| crystal | space group | case | method | remark | result |
|---|---|---|---|---|---|
| triply charged cation [Au(C2H8NO)(OH)(H2O)2]³⁺ in water | - | square planar, singlet, ligand bound by 1 amine N, protonated at alcohol O ×2; ligand, in any protonation state: ethanolamine | ωB97M-V/SMD//B3LYP-D4 with no outer waters | a structure keeps a stray imaginary mode | IAO charge on Au 1.50 e; intrinsic atomic orbital charge on the ethanolamine ligand 1.26 e; IAO charge per coordinated H2O (avg.) 0.26 e; sum of IAO atomic charges over the OH ligand -0.29 e; highest IAO charge on any H atom 0.475 e |
| amorphous phase of In-Ga-Zn-O with 1:3:6 cation stoichiometry | - | O atom (of a hydroxyl; neighbours Zn at 1.96 Å (which has 4 O), Zn at 1.96 Å (5 O); H at 0.974 Å; 0.97 Å from the defect) at interstitial H (charge -1; as a hydroxyl; nearest metals Zn at 2.4 Å, Zn at 2.4 Å, Zn at 2.6 Å, Zn at 2.7 Å and In at 2.7 Å) | r²SCAN | not checked against measurements; a learned potential made the glass; it may ionize in a larger cell; metals trap two of the electrons, and in HSE06 such forms are almost never as stable as charge +1; without the cell's charged background, about 0.2 eV higher per unit of positive charge; with the core hole its sign may differ | initial-state contribution to the O 1s binding energy shift from the average over O atoms in the defect-free film 0.18 eV; initial-state ΔBE(O 1s) vs. the same atom without the defect 0.86 eV |
| CH3O-covered Al/Ni-terminated NiAl(110) | - | supercell area of 0.94 nm² | r²SCAN+rVV10//rev-vdW-DF2 | not checked against measurements; the surface itself rearranges; at best metastable in rev-vdW-DF2; may be far too high, as forms that rebuild the surface were set aside | mean formation energy per adsorbate at 12.8 per nm², referenced to CH4(g), H2O(g) and H2(g) 0.78 eV |
| adlayer of Cp on Si-terminated IrSi(011) (axes b < a < c) | - | supercell area of 1.57 nm² | rev-vdW-DF2 | not checked against measurements | E_f per adsorbate at 5.1 nm⁻² (average, referenced to CH4(g) and H2(g)) 5.46 eV |
| β-SiC | - | Zn on the C site (ZnC) | r²SCAN | - | zinc Bader net charge at a total defect charge of +4 0.22 e; zinc Bader net charge at a total defect charge of +3 -0.26 e |
| beta-Ga2O3 | C2/m, monoclinic | Fe in an interstitial position (Fe_{i}), charge state +1, 3 unpaired electrons, free-carrier scattering neglected, directionally averaged | PBEsol (partly with r²SCAN force constants) + T-matrix and Boltzmann transport | the same calculation in r2SCAN missed its lab check on dopants that give free carriers; the defect's scattering is probably a little low; leaves out scattering by the defect's spin or reorientation; rough, as an atom is too loosely held to be harmonic | defect density required to reduce the lattice thermal conductivity by 10% at 300 K 2.7e+19 per cm³; defect density required to reduce the lattice thermal conductivity by 50% at 300 K 4.3e+20 per cm³ |
| amorphous phase of In-Ga-Zn-O with 10:1:1 cation stoichiometry | - | metal atom (of those within 4 Å) whose 1s level changes most at an O vacancy (charge +2) | HSE06 ΔSCF on r²SCAN geometries | not checked against measurements; a learned potential made the glass; some sites aren't minima in HSE06; some sites include a lasting rearrangement of the glass | 1σ spread of the In 3d core-level binding-energy shift over 16 sites where that atom is In 0.27 eV |
| reaction Ta(CH3NCH2)(N(CH3)2)* → Ta(N(CH3)2)* + CH3NCH2* on Al-terminated Al3Ta(110) | - | - | rev-vdW-DF2 | a much lower path may exist | tantalum-carbon distance in the activated complex (bond being broken) 3.38 Å; magnitude of the imaginary frequency at the transition state in the rigid-slab approximation 75 cm^-1; Bader charge on the adsorbate in the transition state (net) -1.87 e; ΔZPE‡ (forward) -0.07 eV |
| dissociative attachment of a free electron to Ga(O)H (gas phase, products GaO⁻ and H) | - | - | ωB97M-V//ωB97X-D3(BJ) | not checked against measurements | thermodynamic threshold (T = 0 K) 0.42 eV |
| SiH4* + Cl* -> SiH3* + HCl* on Co/Si-terminated CoSi (100) | - | - | optB88-vdW//rev-vdW-DF2 | not checked against measurements | ΔE of reaction with adsorbates at infinite separation 0.67 eV |
| amorphous InGaZnO4 | - | O atom (bonded to 3 Ga; 2.65 Å from the defect) at interstitial H (charge -1; as H on metal; nearest metals In at 1.9 Å, In at 2.2 Å, Ga at 2.6 Å, Ga at 2.6 Å and Zn at 2.8 Å) | r²SCAN | such values missed their lab check; a learned potential made the glass; usually not the lowest form at this charge | electric quadrupole coupling constant C_Q of the O-17 nucleus 5.97 MHz; η (EFG) 0.45 |
| surface reaction between RuOF4* and AlH2* giving RuOF3* and AlH2F* on ruthenium (0001) | - | - | harmonic transition-state theory on optB88-vdW//rev-vdW-DF2 | the same calculation in rev-vdW-DF2 missed its lab check on barriers; further bonds break past the saddle | lg(k_rev/s⁻¹) at 300 °C, site-normalised, unit coverages -7.1 |
| amorphous SiO2 with 4.1 OH per 100 Å² of surface | - | reaction Mo(cht)(CO)3 → Mo(cht)(CO)2* + CO (Mo(cht)(CO)3 = tricarbonyl(cycloheptatriene)molybdenum) at a full inhibitor layer of (dimethylamino)trimethylsilane (bound by SiMe3(NMe2) + H* → SiC3H9* + C2H7N; 2.8 per nm²), less one molecule per cell,, cell footprint 1.45 nm², gas pressure set to 10 Pa | transition-state theory on rev-vdW-DF2//r²SCAN+rVV10 | not checked against measurements; from a constrained structure, not a true saddle; one patch of a glass that a learned potential made; the slab has a lower form; with estimated vibrations | Ea(from adsorbed state, 250 °C) in the Arrhenius rate law 2.06 eV; log10[k(250 °C)/s⁻¹] for the adsorbed precursor state reacting -7.1; base-10 logarithm of the reverse rate coefficient in s⁻¹ at 250 °C 6.8; log10 γ (γ = reaction probability per collision) at 250 °C -19.5 |
| clean Cu(100) surface | - | C atom (bonded to H, N and C, and to Cu of the surface; one of 2 alike) of intact adsorbed pyridine, surface coverage 0.99 nm⁻² | RPBE ΔSCF on r²SCAN+rVV10 geometries | not checked against measurements | core-level C 1s binding-energy shift (relative to C bonded to H, N and C in gaseous pyridine, after adding the adsorbate-free surface's work function) -1.98 eV |
| one Rh atom on free-standing monolayer h-BN with a four-atom hole (one N and its three neighbours) whose 6 rim atoms each carry one H | - | - | RPBE on r²SCAN+rVV10 geometries | not checked against measurements | through-plane migration barrier across the sheet from the landing site 0.61 eV; energy barrier for passing through the monolayer from its lowest-energy site 0.52 eV |
| a-GaZnO (Ga:Zn = 2:1) | - | O atom (bonded to 2 Ga and 1 Zn; 2.77 Å from the defect) at interstitial H (charge +1; as a hydroxyl; nearest metals Ga at 2.4 Å, Zn at 2.5 Å, Ga at 2.7 Å, Ga at 2.8 Å and Zn at 2.8 Å) | HSE06 on r²SCAN geometries | such values missed their lab check; a learned potential made the glass | electric quadrupole coupling constant C_Q of the O-17 nucleus 5.37 MHz |
| gas-phase reaction MoOCl4 → MoCl4 + O | - | - | a collision-limit estimate on ωB97M(2)//PBE0-D3(BJ) with Lindemann falloff | not checked against measurements | log10 of the upper-bound rate coefficient in s⁻¹ (300 °C, 100 Pa N2 buffer gas) -26.2 |
| hexagonal Laves phase Be2Re | - | (11-20) single crystal, in-plane transport perpendicular to [0001], fully diffuse surface scattering (p = 0) | r²SCAN + a Boltzmann size-effect model | not checked against measurements; its bulk resistivity comes from a calculation that missed its lab check | ρ(295 K) of a square wire, w = h = 5 nm 37.7 uOhm cm; ρ(295 K) of a square wire, w = h = 10 nm 27.2 uOhm cm; ρ(295 K) of a square wire, w = h = 20 nm 22.0 uOhm cm |
| methyl-terminated OSG (SiCOH) with Me/Si ≈ 0.33 (Si30C10O55H30 cell) | - | one CO2 molecule, static geometry at the minimum-energy site of one simulation cell, centre 3.04 Å from the closest atom of the guest-free glass, closest contact O···H = 2.82 Å | r²SCAN+rVV10 | the glass is a bond-switching model | 7th highest harmonic normal-mode frequency of the gas species with the glass network fixed 50 cm^-1; 8th highest harmonic normal-mode frequency of the gas species with the glass network fixed 40 cm^-1 |
| gas-phase reaction AlH2Me → AlH + CH4 | - | - | transition-state theory on PBE0-D3(BJ) | not checked against measurements | base-10 logarithm of the high-pressure limiting rate constant (in s⁻¹) at 200 °C -18.7; base-10 logarithm of the high-pressure limiting rate constant (in s⁻¹) at 300 °C -12.9; base-10 logarithm of the high-pressure limiting rate constant (in s⁻¹) at 400 °C -8.9 |
| amorphous Si3N4 film surface with NH2 and NH site densities of 4.3 and 4.3 nm⁻², respectively | - | reaction C6H4N3* + H2O → benzotriazole + OH* at a full inhibitor layer of benzotriazole (bound by benzotriazole + NH2* → C6H4N3* + NH3; 3.4 per nm²), surface cell area 1.16 nm² | r²SCAN+rVV10 | one patch of a glass that a learned potential made; the saddle covers only part of the step; the slab has a lower form; the top comes before the co-reactant splits | H–N separation at the saddle point for the bond that forms 1.86 Å; O–Si separation at the saddle point for the bond that forms 2.30 Å; O–H separation at the saddle point for the bond that breaks 0.97 Å; N–Si separation at the saddle point for the bond that breaks 1.99 Å; lower bound on the imaginary frequency along the reaction coordinate at the transition state 163 cm^-1; zero-point energy correction to the transition-state energy relative to the separated reactants 0.11 eV |
| (Zn, O)-codoped zb-GaN (Zn on 2.08% of cation sites, O on 2.08% of anion sites) | - | cell and ions relaxed to zero stress, single Ga47ZnN47O SQS cell | r²SCAN | not checked against measurements | cell length a 4.501 Å |
| gaseous IrMe | - | name: methyliridium | binary-encounter-Bethe (BEB) theory on Hartree-Fock orbitals with an ωB97M-V threshold | not checked against measurements; Hartree-Fock's electronic state may differ from DFT's | electron-impact ionisation rate coefficient for Maxwellian electrons at kT = 2 eV 4.9e-16 m³/s; electron-impact ionisation rate coefficient for Maxwellian electrons at kT = 3 eV 3.2e-15 m³/s; electron-impact ionisation rate coefficient for Maxwellian electrons at kT = 5 eV 1.7e-14 m³/s; electron-impact ionisation rate coefficient for Maxwellian electrons at kT = 10 eV 7.7e-14 m³/s |
| Si2N2O | Cmc21 | vacancy of N, charge 0, spin 1/2, about C1 symmetry, nucleus: O with 2 Si at 1.62 to 1.63 Å, 1.62 Å from the atom with the most spin | HSE06 | a lower, rearranged state exists; the state is in doubt | smallest-magnitude principal value of the ¹⁷O hyperfine tensor -34.4 MHz; ¹⁷O principal hyperfine coupling constant (middle by magnitude) -35.6 MHz; ¹⁷O HFC principal value Aii (greatest in magnitude) -65.8 MHz; A_iso^core(¹⁷O) 7.47 MHz |
| amorphous In-Ga-Zn oxide (In:Ga:Zn = 1:2:1) | - | Zn atom (bonded to 4 O; 2.48 Å from the defect) at interstitial H (charge -1; as a hydroxyl; nearest metals Zn at 2.5 Å, Zn at 2.5 Å, Zn at 2.5 Å, Ga at 3.2 Å and Ga at 3.2 Å) | r²SCAN | such values missed their lab check; a learned potential made the glass; metals trap two of the electrons, and in HSE06 such forms are almost never as stable as charge +1; includes a lasting rearrangement of the glass | C_Q(⁶⁷Zn) -23.3 MHz; η (EFG) 0.53 |
| amorphous Al2O3 with 7.2 OH per 100 Å² of surface | - | reaction O-H* + MoCl5 → O-MoCl4* + HCl at a full inhibitor layer of dichlorodimethylsilane (bound by SiMe2Cl2 + H* → SiC2H6Cl* + HCl; 3.6 per nm²), cell footprint 1.11 nm², gas pressure set to 10 Pa | transition-state theory on r²SCAN+rVV10 | not checked against measurements; from a constrained structure, not a true saddle; one patch of a glass that a learned potential made; the slab has a lower form; with estimated vibrations | log10 of the first-order pre-exponential factor for reaction of the adsorbed species in s⁻¹ at 400 °C 10.3; log10[k(400 °C)/s⁻¹] for the adsorbed precursor state reacting -24.7 |
| bulk Co | P63/mmc | etch reaction Co(s) + 4 CO(g) → Co(CO)4(g) | r²SCAN+rVV10 | - | overall reaction energy per removed atom -2.29 eV |
| first intermediate in the aqueous cleavage of the Si-N bond of Si(OSiH3)(NH2)2-NHSiH3 (a cluster model of silicon oxynitride) by water (helped by H3PO4) | - | 3 further explicit waters, etchant at 1 mol/L, associative path; at this point: adduct | ωB97M-V/SMD//B3LYP-D4 | - | Wiberg bond index (WBI) for the Si-N bond to the departing group 0.78; IAO-derived charge of the silicon center 1.75 e; net atomic charge of the leaving N from IAO population analysis -1.17 e |
| gaseous CHF2Cl⁻ | - | doublet, in loosely held pieces, anion of: chlorodifluoromethane | ωB97X-D3(BJ) | - | zero point energy (ZPE) 0.532 eV; lowest harmonic vibrational frequency 80 cm^-1; maximum harmonic vibrational wavenumber 2919 cm^-1 |
| amorphous Ga-Zn oxide (Ga:Zn = 1:1) | - | Ga atom (neighbours O at 1.81, 1.81, 1.85 and 1.86 Å; nearest metal Zn at 2.86 Å; 4.75 Å from the defect) at an O vacancy (charge +1; the missing O was bonded to 1 Ga and 2 Zn; nearest metals Ga at 1.8 Å, Zn at 2.1 Å, Zn at 2.2 Å, Ga at 2.9 Å and Ga at 3.3 Å) | HSE06 on r²SCAN geometries | a learned potential made the glass; this form is never the stable one in HSE06 | integrated s spin density within the atom's PAW sphere 0.005 electrons; p-projected spin density integrated over the atomic PAW sphere 0.008 electrons; l = 2 spin population in the atom's PAW augmentation sphere 0.001 electrons |
| H interstitial in 1:3:2 (In:Ga:Zn) amorphous In-Ga-Zn oxide | - | averaged over samples, EF at the CBM, relative to ½H2 | HSE06 (relaxed in HSE06) | a learned potential made the glass; the activation energy is too high, to judge by measurements | ΔEf(min) + ΔEm(long-range) for charge state +1 0.69 eV |
| the Σ35 (513)[11-2] symmetric tilt grain boundary in rock-salt HfN | - | - | r²SCAN | not checked against measurements | work of separation W_sep to relaxed, clean crystal surfaces 2.89 J/m²; ideal work of cleavage of the bulk crystal on the GB planes 4.85 J/m² |